Calculated properties

Calculations on Si–Si scission by aqueous HF/H3O⁺ in SiHF2-SiH3 (Si cluster model) (3 additional explicit water molecules, 1 M preassociated etchant, associative pathway) with r2SCAN-D4/SMD//B3LYP-D4 (remark: this method missed its lab check) yield a Gibbs free energy of the reactant complex relative to the separated reactants at 25 °C of 32.5 kJ/mol, a G(TS1) − G(separated reactants) for Si–F formation at 25 °C of 34.9 kJ/mol, a ΔG(INT) vs. separated reactants (adduct, 25 °C) of 36.5 kJ/mol, a G(TS2) − G(separated reactants) for Si–Si cleavage with H transfer at 25 °C of 107.9 kJ/mol and a ΔG of the product complex vs. separated reactants (25 °C) of -80.4 kJ/mol.
With PBE0-D3(BJ)/SMD//B3LYP-D4, we obtain for the aqueous cleavage of the Si-O bond of Si(OSiH3)F2-OSiH3 (a cluster model of SiO2) by acid hydrolysis with H3O⁺ (6 further explicit waters, etchant at 1 mol/L, associative path) (remark: this method missed its lab check; probably too high, as the hydronium must stay beside the bond) a Gibbs free energy of the reactant complex relative to the separated reactants at 25 °C of 34.7 kJ/mol, a G(TS1) − G(separated reactants) for Si–O formation at 25 °C of 62.7 kJ/mol, a free energy of intermediate 1 (adduct) at 25 °C with respect to the separated reactants of 45.7 kJ/mol, a relative Gibbs energy of TS2 (hydrogen transfer, 25 °C, separated reactants as zero) of 49.9 kJ/mol, a Gibbs free energy of the second intermediate (adduct) relative to the separated reactants at 25 °C of 46.9 kJ/mol and a free energy of the third activated complex (H transfer) relative to the sum of the individual reactant free energies at 25 °C of 56.2 kJ/mol.
Calculations on the aqueous reaction of H2O2 with GeH2(GeH3)-GeH3 (a model cluster for germanium) that oxidizes the Ge–Ge bond (1 further explicit water, etchant at 1 mol/L, one-step oxidation) with LC-ωPBE-D3(BJ)/SMD//B3LYP-D4 (remark: this method missed its lab check) yield a Gibbs free energy of the reactant complex relative to the separated reactants at 25 °C of 29.2 kJ/mol, a ΔG‡ (separated-reactant reference), 2 Ge-O bonds form while Ge-Ge and O-O break, 25 °C of 204.9 kJ/mol and a ΔG of the product complex vs. separated reactants (25 °C) of -326.6 kJ/mol.
With ωB97M-V/C-PCM//B3LYP-D4, we obtain for the breaking of the Ge-O bond in a cluster model of GeO2, Ge(OH)3-OGe(OH)3, on reaction with HF in the aqueous phase (1 M etchant, 2 more waters treated explicitly, associative channel) (remark: this method missed its lab check) a Gibbs free energy of the reactant complex relative to the separated reactants at 25 °C of 27.6 kJ/mol, a Gibbs free energy of the first transition state (Ge-F bond formation and H transfer) relative to the separated reactants at 25 °C of 47.9 kJ/mol, a free energy of intermediate 1 (adduct) at 25 °C with respect to the separated reactants of 30.6 kJ/mol, a Gibbs free energy of the second intermediate (adduct) relative to the separated reactants at 25 °C of 10.5 kJ/mol and a ΔG of the product complex vs. separated reactants (25 °C) of 20.7 kJ/mol.
With ωB97M-V/C-PCM//B3LYP-D4, we obtain for the aqueous cleavage of the Ge-O bond of Ge(OGeH3)(OH)2-OGeH3 (a cluster model of GeO2) by HF with H3O⁺ (3 further explicit waters, etchant at 1 mol/L, its parts already together, associative path) (remark: this method missed its lab check) a Gibbs free energy of the reactant complex relative to the separated reactants at 25 °C of 38.6 kJ/mol, a Gibbs free energy of the first transition state (Ge-F bond formation and H transfer) relative to the separated reactants at 25 °C of 26.1 kJ/mol, a free energy of intermediate 1 (adduct) at 25 °C with respect to the separated reactants of 5.0 kJ/mol, a Gibbs free energy of the second intermediate (adduct) relative to the separated reactants at 25 °C of 1.0 kJ/mol, a ΔG‡(TS2) with respect to the separated reactants for Ge–O bond scission at 25 °C of 19.8 kJ/mol and a ΔG of the product complex vs. separated reactants (25 °C) of 9.6 kJ/mol.
Calculations on the wet hydrolysis step breaking the Si–C bond of SiF3–CH2NH2, a low-k film cluster model with or without prior plasma exposure (associative pathway in pure water, 3 extra explicit H2O) with DLPNO-CCSD(T)/CBS//B3LYP-D4 plus ωB97M-V/SMD solvation (remark: this method missed its lab check) yield a Gibbs free energy of the reactant complex relative to the separated reactants at 25 °C of 21.7 kJ/mol, a Gibbs free energy of the first transition state (Si-O bond formation and H transfer) relative to the separated reactants at 25 °C of 34.3 kJ/mol, a free energy of intermediate 1 (adduct) at 25 °C with respect to the separated reactants of -51.1 kJ/mol, a Gibbs energy at 25 °C of the second transition state, where the silicon–oxygen bond forms, referenced to infinitely separated reactants of -12.8 kJ/mol, a Gibbs free energy of the second intermediate (adduct) relative to the separated reactants at 25 °C of -12.9 kJ/mol and a relative Gibbs free energy G_rel of TS3 versus separated reactants, Si-C bond breaking and H transfer, 25 °C of 92.2 kJ/mol.
Calculations on Ge–Ge bond breaking in GeH(OH)2–GeH3 by neutral HF accompanied by H3O⁺ in aqueous medium, a molecular model of germanium (3 additional explicit water molecules, 1 M preassociated etchant, associative pathway) with ωB97M-V/C-PCM//B3LYP-D4 (remark: this method missed its lab check) yield a Gibbs free energy of the reactant complex relative to the separated reactants at 25 °C of 7.9 kJ/mol, a free energy of intermediate 1 (adduct) at 25 °C with respect to the separated reactants of 76.9 kJ/mol, a free energy of the Ge–Ge cleavage transition state TS2 at 25 °C relative to the reactants at infinite separation of 177.4 kJ/mol, a ΔG of the second intermediate vs. separated reactants (bond broken, new group bound to the center, 25 °C) of 176.1 kJ/mol, a ΔG(TS3, 2 H transfers) vs. separated reactants at 25 °C of 169.0 kJ/mol and a ΔG of the product complex vs. separated reactants (25 °C) of 9.9 kJ/mol.
Calculations on the aqueous oxidation of the Ge-Ge bond of GeH(GeH3)2-GeH3 (a cluster model of germanium) by H2O2 with F⁻ (3 further explicit waters, etchant at 1 mol/L, its parts already together, one-step oxidation) with PBE0-D3(BJ)/SMD//B3LYP-D4 (remark: this method missed its lab check) yield a Gibbs free energy of the reactant complex relative to the separated reactants at 25 °C of 17.9 kJ/mol, a free-energy barrier relative to infinitely separated reactants, 2 Ge-O bonds form, Ge-Ge breaks, O-O breaks, H transfer, 25 °C of 152.7 kJ/mol and a ΔG of the product complex vs. separated reactants (25 °C) of -296.3 kJ/mol.
Calculations on the aqueous cleavage of the B-O bond of B(OH)2-OSi(OH)3 (a cluster model of borosilicate glass) by HF (6 further explicit waters, etchant at 1 mol/L, associative path) with PBE0-D3(BJ)/SMD//B3LYP-D4 (remark: this method missed its lab check) yield a Gibbs free energy of the reactant complex relative to the separated reactants at 25 °C of 4.5 kJ/mol, a Gibbs free energy of the first transition state (B-F bond formation and H transfer) relative to the separated reactants at 25 °C of 43.5 kJ/mol, a free energy of intermediate 1 (adduct) at 25 °C with respect to the separated reactants of 11.3 kJ/mol, a relative Gibbs energy of TS2 (hydrogen transfer, 25 °C, separated reactants as zero) of 27.9 kJ/mol, a Gibbs free energy of the second intermediate (adduct) relative to the separated reactants at 25 °C of 27.4 kJ/mol and a Gibbs energy ΔG of the B–O bond-breaking transition state TS3 at 25 °C referenced to infinitely separated reactants of 37.5 kJ/mol.
Calculations on the aqueous SiH2(OH)-H + F⁻ reaction (Si–H scission) (1 M etchant, 3 more waters treated explicitly, associative channel) with DLPNO-CCSD(T)/CBS//B3LYP-D4 plus ωB97M-V/SMD solvation (remark: this method missed its lab check) yield a Gibbs free energy of the reactant complex relative to the separated reactants at 25 °C of 21.8 kJ/mol, a G(TS1) − G(separated reactants) for Si–F formation at 25 °C of 47.6 kJ/mol, a free energy of intermediate 1 (adduct) at 25 °C with respect to the separated reactants of 33.6 kJ/mol, a ΔG of the second intermediate vs. separated reactants (bond broken, new group bound to the center, 25 °C) of 88.4 kJ/mol, a free energy of the third activated complex (H transfer) relative to the sum of the individual reactant free energies at 25 °C of 94.4 kJ/mol and a ΔG of the product complex vs. separated reactants (25 °C) of -49.6 kJ/mol.
Calculations on the breaking of the Si-O bond in a cluster model of SiO2, Si(OH)F2-OSiH3, on reaction with H3PO4 in the aqueous phase (1 M etchant, 4 more waters treated explicitly, associative channel) with ωB97M-V/SMD//B3LYP-D4 (remark: this method missed its lab check) yield a Gibbs free energy of the reactant complex relative to the separated reactants at 25 °C of 13.9 kJ/mol, a G(TS1) − G(separated reactants) for Si–O formation at 25 °C of 29.9 kJ/mol, a free energy of intermediate 1 (adduct) at 25 °C with respect to the separated reactants of 15.5 kJ/mol, a Gibbs free energy of the second intermediate (adduct) relative to the separated reactants at 25 °C of 40.1 kJ/mol, a Gibbs energy ΔG of the Si–O bond-breaking transition state TS3 at 25 °C referenced to infinitely separated reactants of 48.0 kJ/mol and a ΔG of the product complex vs. separated reactants (25 °C) of 38.4 kJ/mol.
Calculations on oxalic-acid-induced cleavage of the Zn-O bond in the Zn(OH)(H2O)2-OIn(OH)2(H2O) cluster model of an In, Ga, Zn or Sn oxide (e.g. IGZO or ITO), in aqueous solution (3 additional explicit H₂O, etchant at 1 mol L⁻¹, path starting with binding of the new group at the metal center) with LC-ωPBE-D3(BJ)/SMD//B3LYP-D4 (remark: this method missed its lab check; includes the metal's uptake of water; the metal may hold too few waters; forms with a further bridge, which can be much lower, were left out) yield a Gibbs free energy of the reactant complex relative to the separated reactants at 25 °C of -74.8 kJ/mol, a G(TS1) − G(separated reactants) for Zn–O formation at 25 °C of -68.2 kJ/mol, a Gibbs free energy of the first intermediate (bond intact, new non-water ligand on the metal) relative to the separated reactants at 25 °C of -85.1 kJ/mol, a Gibbs energy at 25 °C of the second transition state, where the zinc–oxygen bond forms, referenced to infinitely separated reactants of -78.0 kJ/mol, a Gibbs free energy of the second intermediate (bond intact, new non-water ligand on the metal) relative to the separated reactants at 25 °C of -104.6 kJ/mol and a Gibbs energy ΔG of the Zn–O bond-breaking transition state TS3 at 25 °C referenced to infinitely separated reactants of -72.3 kJ/mol.
Calculations on Si–Si bond cleavage in the silicon cluster model SiH(SiH3)(OH)-SiH3 by OH⁻ in the presence of N(CH3)4⁺ in aqueous solution (3 additional explicit water molecules, 1 M preassociated etchant, associative pathway) with LC-ωPBE-D3(BJ)/SMD//B3LYP-D4 (remark: this method missed its lab check) yield a Gibbs free energy of the reactant complex relative to the separated reactants at 25 °C of -18.5 kJ/mol, a Gibbs free energy of the first transition state (Si-O bond formation and H transfer) relative to the separated reactants at 25 °C of 34.7 kJ/mol, a free energy of intermediate 1 (adduct) at 25 °C with respect to the separated reactants of 11.0 kJ/mol, a free energy of the Si–Si cleavage transition state TS2 at 25 °C relative to the reactants at infinite separation of 26.5 kJ/mol, a ΔG of the second intermediate vs. separated reactants (bond broken, new group bound to the center, 25 °C) of 5.5 kJ/mol and a free energy of the third activated complex (H transfer) relative to the sum of the individual reactant free energies at 25 °C of 4.3 kJ/mol.
With DLPNO-CCSD(T)/CBS//B3LYP-D4 plus ωB97M-V/SMD solvation, we obtain for the aqueous cleavage of the Si-H bond of SiH(NH2)2-H (a cluster model of hydrogen-rich nitride or polysilazane) by water (3 further explicit waters, in pure water, associative path) (remark: this method missed its lab check) a Gibbs free energy of the reactant complex relative to the separated reactants at 25 °C of 17.3 kJ/mol, a Gibbs free energy of the first transition state (Si-O bond formation and H transfer) relative to the separated reactants at 25 °C of 79.2 kJ/mol, a free energy of intermediate 1 (adduct) at 25 °C with respect to the separated reactants of 61.5 kJ/mol, a Gibbs free energy of the second intermediate (adduct) relative to the separated reactants at 25 °C of -11.5 kJ/mol, a ΔG(TS3, 2 H transfers) vs. separated reactants at 25 °C of 25.7 kJ/mol and a G(INT3, adduct) − G(separated reactants) at 25 °C of -28.9 kJ/mol.
With ωB97M-V/C-PCM//B3LYP-D4, we obtain for Si-Si bond oxidation by H2O2 in water (silicon cluster model Si(OH)3-SiH(SiH3)2) (3 extra explicit H2O, [etchant] = 1 M, multistep oxidation pathway) (remark: this method missed its lab check) a Gibbs free energy of the reactant complex relative to the separated reactants at 25 °C of 15.5 kJ/mol, a free energy of intermediate 1 (adduct) at 25 °C with respect to the separated reactants of 77.2 kJ/mol, a relative Gibbs energy of TS2 (hydrogen transfer, 25 °C, separated reactants as zero) of 80.5 kJ/mol, a Gibbs free energy of the second intermediate (adduct) relative to the separated reactants at 25 °C of 51.8 kJ/mol, a Gibbs energy of the third transition state relative to the separated reactants (Si-O forms, Si-Si breaks, O-O breaks and 2 H transfers, 25 °C) of 101.1 kJ/mol and a ΔG of the product complex vs. separated reactants (25 °C) of -513.7 kJ/mol.
Calculations on the aqueous cleavage of the Cd-Se bond of Cd(OH)(H2O)2-SeH (a cluster model of CdSe) by water (3 further explicit waters, in pure water, hydrolysis) with LC-ωPBE-D3(BJ)/SMD//B3LYP-D4 (remark: this method missed its lab check; includes the metal's uptake of water; the metal may hold too few waters) yield a Gibbs free energy of the reactant complex relative to the separated reactants at 25 °C of -2.3 kJ/mol, a G(TS) − ΣG(isolated reactants) for Cd–Se bond cleavage at 25 °C of 52.2 kJ/mol and a ΔG of the product complex vs. separated reactants (25 °C) of 46.1 kJ/mol.
With ωB97M-V/SMD//B3LYP-D4, we obtain for the aqueous cleavage of the Al-O bond of Al(OH)2(H2O)-OSi(OH)3 (a cluster model of a silicate of Al) by HBr (3 further explicit waters, etchant at 1 mol/L, its parts already together, a path on which the metal first binds the new group) (remark: this method missed its lab check; includes the metal's uptake of water; the metal may hold too few waters; forms with a further bridge, which can be much lower, were left out) a Gibbs free energy of the reactant complex relative to the separated reactants at 25 °C of -41.5 kJ/mol.
Calculations on Si–Ge bond cleavage in SiH2(GeH3)-GeH3 (a cluster model of SiGe) by OH⁻ in aqueous solution (1 M etchant, 4 more waters treated explicitly, associative channel) with PBE0-D3(BJ)/SMD//B3LYP-D4 (remark: this method missed its lab check) yield a Gibbs free energy of the reactant complex relative to the separated reactants at 25 °C of 30.0 kJ/mol, a G(TS1) − G(separated reactants) for Si–O formation at 25 °C of 54.3 kJ/mol, a free energy of intermediate 1 (adduct) at 25 °C with respect to the separated reactants of 30.8 kJ/mol, a ΔG of the second intermediate vs. separated reactants (bond broken, new group bound to the center, 25 °C) of 22.5 kJ/mol, a free energy of the third activated complex (H transfer) relative to the sum of the individual reactant free energies at 25 °C of 28.5 kJ/mol and a ΔG of the product complex vs. separated reactants (25 °C) of -43.8 kJ/mol.
With LC-ωPBE-D3(BJ)/SMD//B3LYP-D4, we obtain for the HF/H3O⁺ etching of the Ge-H bond of the Ge(SiH3)3-H cluster (model for SiGe) in water (explicit solvation by 3 extra waters, 1 molar etchant in preassociated form, direct channel, not via an adduct) (remark: this method missed its lab check) a Gibbs free energy of the reactant complex relative to the separated reactants at 25 °C of 29.2 kJ/mol, a ΔG‡ vs. separated reactants (Ge–F formation, Ge–H cleavage, 3 H transfers, 25 °C) of 147.0 kJ/mol and a ΔG of the product complex vs. separated reactants (25 °C) of 31.5 kJ/mol.
With r2SCAN-D4/SMD//B3LYP-D4, we obtain for the reaction of H3O⁺(aq) with the Y2O3 model cluster Y(OH)F(H2O)-OY(OH)2(H2O) that hydrolyzes the Y–O bond (with 3 extra water molecules treated explicitly, 1 mol L⁻¹ etchant, via hydrolysis) (remark: this method missed its lab check; includes the metal's uptake of water; the metal may hold too few waters; forms with a further bridge, which can be much lower, were left out) a Gibbs free energy of the reactant complex relative to the separated reactants at 25 °C of -134.0 kJ/mol, a G(TS) − ΣG(isolated reactants) for Y–O bond cleavage at 25 °C of -91.2 kJ/mol and a ΔG of the product complex vs. separated reactants (25 °C) of -104.8 kJ/mol.
With r2SCAN-D4/SMD//B3LYP-D4, we obtain for the Ge-Ge bond oxidation of Ge(GeH3)3-GeH3 (germanium cluster model) by H2O2 with HF in aqueous solution (3 more explicit waters, c(etchant) = 1 mol/L, etchant preassembled, oxidation in one step) (remark: this method missed its lab check) a Gibbs free energy of the reactant complex relative to the separated reactants at 25 °C of 25.2 kJ/mol, a free-energy barrier relative to infinitely separated reactants, 2 Ge-O bonds form, Ge-Ge breaks, O-O breaks, H transfer, 25 °C of 101.3 kJ/mol and a ΔG of the product complex vs. separated reactants (25 °C) of -322.1 kJ/mol.
With r2SCAN-D4/SMD//B3LYP-D4, we obtain for Sn–O bond cleavage in SnF3-OSn(OH)3 (a cluster model of SnO2) by HF2⁻ in aqueous solution (3 additional explicit H₂O, etchant at 1 mol L⁻¹, path starting with binding of the new group at the metal center) (remark: this method missed its lab check; includes the metal's uptake of water; the metal may hold too few waters; forms with a further bridge, which can be much lower, were left out) a Gibbs free energy of the reactant complex relative to the separated reactants at 25 °C of -180.3 kJ/mol, a Gibbs free energy of the first transition state (Sn-F bond formation and H transfer) relative to the separated reactants at 25 °C of -136.4 kJ/mol, a Gibbs free energy of the first intermediate (bond intact, new non-water ligand on the metal) relative to the separated reactants at 25 °C of -219.0 kJ/mol, a Gibbs energy of the second transition state relative to the separated reactants (Sn-F forms, Sn-O breaks and H transfer, 25 °C) of -148.6 kJ/mol, a Gibbs free energy of the second intermediate (bond intact, new non-water ligand on the metal) relative to the separated reactants at 25 °C of -233.8 kJ/mol and a Gibbs energy ΔG of the Sn–O bond-breaking transition state TS3 at 25 °C referenced to infinitely separated reactants of -153.7 kJ/mol.
Calculations on the aqueous cleavage of the Si-N bond of Si(OH)3-NH2 (a cluster model of silicon nitride) by H3PO4 (no further explicit waters, etchant at 1 mol/L, associative path) with r2SCAN-D4/SMD//B3LYP-D4 (remark: this method missed its lab check) yield a Gibbs free energy of the reactant complex relative to the separated reactants at 25 °C of -25.9 kJ/mol, a G(TS1) − G(separated reactants) for Si–O formation at 25 °C of -16.8 kJ/mol, a ΔG(INT) vs. separated reactants (adduct, 25 °C) of -46.5 kJ/mol, a ΔG‡(TS2) with respect to the separated reactants for Si–N bond scission at 25 °C of -22.9 kJ/mol and a ΔG of the product complex vs. separated reactants (25 °C) of -90.0 kJ/mol.
Calculations on hydrolysis of SiH(GeH3)2–GeH3 (a cluster mimicking SiGe) at the Si–Ge bond promoted by NH3(aq) (direct reaction in 1 M etchant without forming an adduct, 3 extra explicit solvent waters) with LC-ωPBE-D3(BJ)/SMD//B3LYP-D4 (remark: this method missed its lab check) yield a Gibbs free energy of the reactant complex relative to the separated reactants at 25 °C of 27.2 kJ/mol, a Gibbs free energy of the first transition state (Si–O formation, Si–Ge cleavage and H transfer) relative to the separated reactants at 25 °C of 83.2 kJ/mol, a Gibbs free energy of the intermediate (bond cleaved, new group on the central atom) relative to the separated reactants at 25 °C of 73.3 kJ/mol, a relative Gibbs energy of TS2 (hydrogen transfer, 25 °C, separated reactants as zero) of 78.7 kJ/mol and a ΔG of the product complex vs. separated reactants (25 °C) of -18.8 kJ/mol.